Simulation summary

Formula, System, Theory, Remark, Result
"H/Si(110) surface, H-covered everywhere but the reaction site", "reaction SiH4(g) → SiH3* + H* (dissociative adsorption) at two bonded surface atoms (bare Si and bare Si), A = 1.25 nm² per surface cell", transition-state theory on HSE06-D3(BJ)//r2SCAN+rVV10, r2SCAN+rVV10 missed its lab check on barriers, "log10 of the rate constant of crossing the barrier in s⁻¹ (from the adsorbed state, 800 °C) 10.3; log10 of the rate constant of crossing the barrier in s⁻¹ (from the adsorbed state, 1000 °C) 10.5"
amorphous SiO2 with 4.1 OH per nm², "reaction O-H* + O-Ru(C5H5)* → (O)2Ru* + CpH (later ligand exchange; following O-H* + RuCp2 → O-Ru(C5H5)* + CpH; the grafted Ru is bonded to one O and one OH of the surface), 1.45 nm² cell", transition-state theory on RPBE//r2SCAN+rVV10, r2SCAN+rVV10 missed its lab check on barriers; a spin crossing wasn't calculated; may be largely strain; one patch of a glass that a learned potential made; the products lie above the transition state, log10 of the rate constant of crossing the barrier in s⁻¹ (100 °C) -2.4; log10 of the rate constant of crossing the barrier in s⁻¹ (200 °C) 0.8; log10 of the rate constant of crossing the barrier in s⁻¹ (300 °C) 2.9; log10 of the rate constant of crossing the barrier in s⁻¹ (400 °C) 4.4
Si₀.₅Ge₀.₅(100)-(2×1) with one H per dimer atom, "etch step (*Si)2(*SiH)GeF + HF(g) + H2O(g) → (*Si)2GeF2 + *SiH2 + H2O(g) (HF breaking the Ge-Si dimer bond, with H2O as the proton's relay), four-coordinate germanium site, initial bond distances 1.76 Å to fluorine and 2.40, 2.41 and 2.45 Å to silicon, 1.22 nm² cell", transition-state theory on HSE06-D3(BJ)//r2SCAN+rVV10, r2SCAN+rVV10 missed its lab check on barriers; one random arrangement of the alloy, "log10 of the rate constant of crossing the barrier in s⁻¹ (from the adsorbed state, 25 °C) -13.7; log10 of the rate constant of crossing the barrier in s⁻¹ (from the adsorbed state, 250 °C) -2.8; log10 of the rate constant of crossing the barrier in s⁻¹ (from the adsorbed state, 600 °C) 2.9"